Calculated properties

Calculations on Si2H6(ads) → SiH3SiH2(ads) + H(ads) on NbSi2(10-12) (Si termination, I precoverage 5.2 nm⁻²) (in-plane cell area 1.53 nm²) with r2SCAN+rVV10//rev-vdW-DF2 (remark: the same calculation in rev-vdW-DF2 missed its lab check on clean surfaces' barriers; the surface itself rearranges; an adsorbed state may be short-lived; the layer rearranges into a higher form than its reference, and a lower one may exist; no saddle, as the path falls straight to the products; the top lies below the separated reactants or products) yield a top of the proposed energy profile, referenced to the adsorbed reactant of -0.04 eV. Calculations on AlH(CH3)2Cl* → Al(CH3)2Cl* + H* on Al/Cu-terminated θ-CuAl2(101) with optB88-vdW//rev-vdW-DF2 (remark: the same calculation in rev-vdW-DF2 missed its lab check; a bond is so stretched that an adsorbate may be little more than its pieces; no saddle was found on the path) yield a top of the proposed energy profile, referenced to the adsorbed reactant of 0.27 eV. With r2SCAN+rVV10//rev-vdW-DF2, we obtain for H transfer to the surface (SiH2I2* → SiHI2* + H*) on the Si-terminated (112) slab of tetragonal WSi2 with a preadsorbed Cl layer of 8.0 atoms nm⁻² (in-plane cell area 1.24 nm²) (remark: the same calculation in rev-vdW-DF2 missed its lab check on clean surfaces' barriers; the surface itself rearranges; the layer rearranges into a lower form than its reference; the layer has a lower arrangement that the search missed; counts from the reactant's rearranged layer; the top may be too high, as its layer is in a higher form than the reactant's; may include a further rebuilding of the surface; no saddle was found on the path) a top of the proposed energy profile, referenced to the adsorbed reactant of 1.52 eV and a height of the proposed path's energy maximum above the individually adsorbed products of 0.91 eV. Calculations on SiClI* dissociation to SiI* + Cl* on the Ti5Si3(0001) surface exposing both Si and Ti with optB88-vdW//rev-vdW-DF2 (remark: the same calculation in rev-vdW-DF2 missed its lab check; the program warned about an electronic state; no saddle, and the path may rise further) yield a top of the proposed energy profile, referenced to the adsorbed reactant of 0.22 eV. With RPBE//rev-vdW-DF2, we obtain for the SiH3CH3* → SiH2CH3* + H* step on Si-terminated t-MoSi2(112) at a CH3 precoverage of 6.5 nm⁻² (in-plane cell area 1.24 nm²) (remark: the surface itself rearranges; the layer rearranges into a lower form than its reference; the layer has a lower arrangement that the search missed; the barrier may be far too high, as the path may not begin at the reactant's lowest pose; counts from the reactant's rearranged layer; the top may be too high, as its layer is in a higher form than the reactant's; may include a further rebuilding of the surface; the barrier may be far too high, as the top wasn't joined to the reactant; no saddle, as the path falls straight to the products; the reactant is unbound in this method, so this means little) a top of the proposed energy profile, referenced to the adsorbed reactant of 1.57 eV. With RPBE//rev-vdW-DF2, we obtain for the reaction Al(CH3CH(CH2)CH3)2(iPr-amd)* → Al(CH3CH(CH2)CH3)2* + iPr-amd* on Al/Cu-terminated η2-CuAl(001) (axes b < c < a) (iPr-amd: N,N'-diisopropylacetamidinate) (remark: no saddle, as the path falls straight to the products; the reactant is unbound in this method, so this means little; the top lies below the separated reactants or products) a top of the proposed energy profile, referenced to the adsorbed reactant of -0.24 eV.